amorphous InGaZnO4 network, reaction Zn-O + H2S → Zn-SH + H-O of one molecule with one Zn-O bond, at one 2 Å bond picked for a low transition state, with the attacked Zn bonded to 4 O, and the leaving O to 1 Ga, 2 Zn and 1 In at angles of 111°, 120° and 122° to the bond, in the product
functional: r2SCAN+rVV10
remark: a learned potential made the glass; other bonds change too; the molecule falls apart with next to no barrier
q_Bader(attacked Zn): 1.26 e
atoms-in-molecules (AIM) net charge of the leaving oxygen: -1.32 e
net Bader charge on the reacting molecule's S: -0.62 e
Bader charge of the transferred hydrogen: 0.66 e